Computed values

When KSrSb (F-43m) is calculated with RPA@r2SCAN, the formation energy is -0.87 eV per atom.
When monoclinic Y3Sc5O4 (C2, #5) is calculated with DFT-LDA (remark: doubtful: it includes the strain energy of another functional's geometry), the formation energy is -2.22 eV per atom.
When BaLaIr (P3m1) is calculated with vdW-DF-C09 (remark: doubtful: it relaxed to a cell whose proportions differ from the given one's by over 8%), the formation energy is -0.28 eV per atom.
When orthorhombic ZrNiSi (Pnma, #62) is calculated with DFT-LDA (remark: doubtful: it includes the strain energy of another functional's geometry), the formation energy is -0.98 eV per atom.
We ran PET-OMAD-S (machine-learned potential) on tetragonal Ti2MoAl (P42/mmc, #131) and found that its formation energy is -0.24 eV per atom.
We ran AM05 on tetragonal TiNbRu2 (P4/mmm, #123) and found that its formation energy is -0.45 eV per atom.
When SnPbSi2O8 (Cmmm) is calculated with DFT (PBEsol), the formation energy is -1.91 eV per atom.
We ran DFT (r2SCAN) on Ti3Ta2NbC6 (P-3m1) and found that its formation energy is -0.94 eV per atom.
When trigonal RbNaZn2As2 (P-3m1, #164) is calculated with SCAN (remark: doubtful: it includes the strain energy of another functional's geometry), the formation energy is -0.51 eV per atom.
When tetragonal SrRuFeB2 (I-4m2, #119) is calculated with DFT (PBEsol), the formation energy is -0.24 eV per atom.
We ran DFT-LDA on L21 TiCu2Al and found that its formation energy is -0.34 eV per atom.
We ran AM05 on tetragonal CsRbLi2Se2 (P4mm, #99) and found that its formation energy is -1.16 eV per atom.
We ran rSCAN on tetragonal VTiCN (I41md, #109) (remark: doubtful: it includes the strain energy of another functional's geometry) and found that its formation energy is -1.21 eV per atom.
When hexagonal Nb3GaC2 (P63/mmc, #194) is calculated with hybrid DFT (HSE06), the formation energy is -0.72 eV per atom.
We ran DFT (r2SCAN) on orthorhombic BaRaSe2 (Pmmm, #47) (3:3 superlattice) and found that its formation energy is -2.31 eV per atom.
When HgGeF6 (R-3) is calculated with DFT-LDA (remark: doubtful: it includes the strain energy of another functional's geometry), the formation energy is -2.29 eV per atom.
When Pb3Ge4 (R-3m) is calculated with BEEF-vdW (remark: doubtful: it includes the strain energy of another functional's geometry), the formation energy is 0.26 eV per atom.
When tetragonal Y2SnMoO8 (I-4, #82) is calculated with DFT (PBEsol), the formation energy is -2.69 eV per atom.
We ran DFT (PBEsol) on orthorhombic Ta2WMoN4 (Pmm2, #25) and found that its formation energy is -0.86 eV per atom.
When orthorhombic RuWCN (Amm2, #38) is calculated with DFT (r2SCAN), the formation energy is 0.10 eV per atom.
We ran DFT (PBEsol) on Ca3Pt2Au (P4/mmm) and found that its formation energy is -0.80 eV per atom.
We ran DFT (r2SCAN) on rhombohedral Lu6CoO12 (R-3, #148) and found that its formation energy is -3.16 eV per atom.
When orthorhombic La3LuS4F4 (Imm2, #44) is calculated with DFT-LDA (remark: doubtful: it includes the strain energy of another functional's geometry), the formation energy is -3.21 eV per atom.
When orthorhombic Zr3CuAu5Al3 (Imm2, #44) is calculated with r2SCAN+rVV10, the formation energy is -0.55 eV per atom.